A free-standing 2D crystal of WMoS2Se2 (Cm) (2-layer stack) was studied in DFT (PBEsol), where its directional harmonic mean hole mass ⟨1/mh*⟩⁻¹ equals 1.062 m0. Within DFT (PBE), Al5InGa2P2As6 (Pm) is found to have a directional harmonic mean hole mass ⟨1/mh*⟩⁻¹ of 0.293 m0 and a mixing enthalpy with respect to Pm In3GaPAs3 and Pm Al3GaPAs3 of 4.041 meV/atom. Within mBJ, In2SiGeO7 (Cm) (remark: doubtful) is found to have a directional harmonic mean hole mass ⟨1/mh*⟩⁻¹ of 2.721 m0. Within DFT (PBEsol), SnSi2GeO8 (P2) is found to have a directional harmonic mean hole mass ⟨1/mh*⟩⁻¹ of 1.786 m0, a polycrystalline shear modulus in the Voigt-Reuss-Hill approximation of 131.1 GPa, an aggregate Young's modulus Y (VRH) of 335.4 GPa, a maximum phonon frequency at Γ (simulation cell) of 837.5 cm⁻¹, a mixing enthalpy with respect to P2 SnGe3O8 and P2 SnSi3O8 of 11.92 meV/atom and a Poisson's ratio (Voigt–Reuss–Hill average) of 0.279. Within rev-vdW-DF2, a free-standing 2D crystal of 2H-WTe2 (P6_3/mmc) (2-layer stack) is found to have a directional harmonic mean hole mass ⟨1/mh*⟩⁻¹ of 0.415 m0. A sheet of Mo2S3Se (P2/m) (2 layers) was studied in DFT-LDA, where its directional harmonic mean hole mass ⟨1/mh*⟩⁻¹ equals 1.110 m0. Within DFT (PBEsol), BaSrC4N4S4 (C2) is found to have a directional harmonic mean hole mass ⟨1/mh*⟩⁻¹ of 1.925 m0, a polycrystalline shear modulus in the Voigt-Reuss-Hill approximation of 10.84 GPa, an aggregate Young's modulus Y (VRH) of 27.89 GPa, a maximum phonon frequency at Γ (simulation cell) of 2076 cm⁻¹, a mixing enthalpy with respect to C2/c BaC2N2S2 and C2/c SrC2N2S2 of 1.421 meV/atom and a Poisson's ratio (Voigt–Reuss–Hill average) of 0.287. Ge2TeSe (Pmc21) was studied in DFT-LDA, where its directional harmonic mean hole mass ⟨1/mh*⟩⁻¹ equals 0.301 m0. Zn3CdTe2Se2 (Fmm2) was studied in DFT (PBE), where its directional harmonic mean hole mass ⟨1/mh*⟩⁻¹ equals 0.164 m0, its polycrystalline shear modulus in the Voigt-Reuss-Hill approximation equals 20.94 GPa, its aggregate Young's modulus Y (VRH) equals 54.61 GPa, its maximum phonon frequency at Γ (simulation cell) equals 191.6 cm⁻¹, its mixing enthalpy with respect to P-4m2 Cd2TeSe and P-4m2 Zn2TeSe equals 6.203 meV/atom and its Poisson's ratio (Voigt–Reuss–Hill average) equals 0.304. Within PBE+D3, AgAlCl4 (C2/m) (remark: doubtful) is found to have a directional harmonic mean hole mass ⟨1/mh*⟩⁻¹ of 2.872 m0. A free-standing 2D crystal of BiSbTe3 (R3m) (thickness 1 layer) was studied in LDA+SOC (remark: doubtful: the gap is so narrow that the bands may be inverted), where its directional harmonic mean hole mass ⟨1/mh*⟩⁻¹ equals 0.595 m0. Sr2Pb2ZrSnTi2O12 (I4mm) was studied in PBEsol+U (remark: doubtful), where its directional harmonic mean hole mass ⟨1/mh*⟩⁻¹ equals 1.539 m0.